DFT results

| formula | symmetry | system | theory | remark | result |
|---|---|---|---|---|---|
| Ca2CuAgCoO2S2 | I-4m2, #119 | - | BEEF-vdW | doubtful | largest single-site spin moment (m_max) 1.507 Bohr magnetons |
| Ni2Ge | P63/mmc | - | PBEsol | - | near-Fermi-level density of states (DOS, window half-width ≈ 0.4 eV) 0.576 states/eV per atom |
| Tl2MnCl2Br4 | I4/mmm, #139 | - | SevenNet-0 (machine-learned potential) | - | wavenumber of the lowest-lying optical phonon at the Brillouin zone centre (negative if imaginary) -31.57 cm⁻¹ |
| Cu2TeBr6 | R-3, #148 | 2D sheet, 2-layer-thick film | rVV10 | - | IP 6.0 eV |
| strontium scandate (SrSc2O4) | Cmcm, #63 | substitutional K impurity at the Sr site, 1 out of 6 | PBEsol | - | substitution energy E_sub 4.6 eV |
| Ag3CuF8 | R-3m, #166 | - | HSE06 | - | calculated largest gap near EF 2.723 eV; largest single-site spin moment (m_max) 1.167 Bohr magnetons |
| Ca3MoO6 | R-3, #148 | - | PET-MAD-S 1.6 (machine-learned potential) | - | isotropic shear modulus μ (Hill approximation) 48.75 GPa; E_Hill 128.0 GPa; elastic constant C11 195.1 GPa; elastic constant C12 71.22 GPa; elastic constant C13 85.07 GPa; elastic constant C33 154.0 GPa |
| Sc2NiAl4Si2 | I4/mmm, #139 | - | SevenNet-0 (machine-learned potential) | - | isotropic shear modulus μ (Hill approximation) 29.36 GPa; E_Hill 80.68 GPa; elastic constant C11 147.7 GPa; elastic constant C12 81.14 GPa; elastic constant C13 91.59 GPa; elastic constant C33 137.9 GPa |
| ordered Si0.5Sn0.5(110) surface | Pnnm, #58 | H-terminated 9.8 Å slab | HSEsol | - | IP 5.1 eV |
| Fe5Pt6Ni | Cmmm, #65 | neutral Fe monovacancy (site 2 of 3), 36-atom supercell, elemental reference states | r²SCAN+rVV10 | doubtful: it includes the strain energy of another functional's geometry | formation enthalpy 1.6 eV |
| ordered Hf1.5Ti1.5WSi4 | Pm, #6 | - | r²SCAN | - | a-axis lattice constant 6.517 angstrom; lattice parameter b 3.736 angstrom; unit cell dimension c 10.07 angstrom |
| In6P2AsSb3 | Pmm2 | Cd substituting for In (site 6 of 6), 1 in 12 | r²SCAN+rVV10 | - | calculated ε(lowest unoccupied) − ε(highest occupied) 0.000 eV |
| Mo4AlS8 | I-4m2 | (001) surface, 9.7 Å film | HSE06 | - | E_vac − E_CBM 4.9 eV |
| ordered Cd0.5Zn0.5S0.75Se0.25(11-20) surface | R3m, #160 | 6.0 Å thick layer | HSE06 | - | calculated smallest direct gap 2.848 eV |
| FeCo5Ni12 | Cmmm, #65 | - | PBEsol | - | near-Fermi-level density of states (DOS, window half-width ≈ 0.4 eV) 1.097 states/eV per atom; electron spin polarization in an energy window around EF -63.26 %; isotropic shear modulus μ (Hill approximation) 117.0 GPa; E_Hill 300.5 GPa; largest single-site spin moment (m_max) 2.676 Bohr magnetons; Hill-averaged Poisson ratio 0.284 |
| Ti6ZnSn | Pm-3, #200 | neutral H in an interstitial position, 32-atom supercell, elemental reference states | OFR2 | doubtful: it includes the strain energy of another functional's geometry | formation enthalpy -0.6 eV |